We ran r²SCAN+rVV10//rev-vdW-DF2 on the Rh(CH$_{2}$CHCH$_{2}$)$_{3}$ adsorbate on Rh(100) (remark: the same calculation in rev-vdW-DF2 missed its lab check on binding energies; a bond is so stretched that an adsorbate may be little more than its pieces) and found that its harmonic free energy of adsorption at 10 Pa and 200 °C is -3.68 eV, its harmonic free energy of adsorption at 10 Pa and 300 °C is -3.39 eV and its harmonic free energy of adsorption at 10 Pa and 400 °C is -3.11 eV. We ran r²SCAN+rVV10//rev-vdW-DF2 on Hhfac adsorbed on Al/Cu-terminated η2-CuAl(001) (axes b < c < a) (Hhfac: hexafluoroacetylacetone (enol)) (remark: the same calculation in rev-vdW-DF2 missed its lab check on binding energies) and found that its harmonic free energy of adsorption at 10 Pa and 200 °C is -1.74 eV, its harmonic free energy of adsorption at 10 Pa and 300 °C is -1.43 eV and its harmonic free energy of adsorption at 10 Pa and 400 °C is -1.13 eV.